Computed values

Al$_3$PAs$_2$ (100) [I$\bar{4}$m2, tetragonal] (10.0 Å thick) was studied in HSE06@PBE, where its theoretical direct band gap equals 1.836 eV.
Within r2SCAN+SOC, the (100) surface of Sr3Hg2 [P4/mbm] (4.6 Å film) is found to have a theoretical band-gap energy of 0.0 eV.